Simulation summary

Crystal, Case, Theory, Remark, Result
baddeleyite-type HfO2, "O(i) center, net spin 1 μB at charge -1 and 0 μB at charge -2", HSE, "one charge is never the lowest (negative U); the host also self-traps holes; such barriers missed their lab check, and real ones can be far lower", "E_b (Marcus), hole capture, q = -2 0.02 eV"
diamond cubic Si, "Ti(Si) center, net spin 0 μB at charge 0 and 1 μB at charge -1", DD-r2SCAN, "such barriers missed their lab check, and real ones can be far lower", "Marcus electron-capture barrier, q = 0 0.18 eV"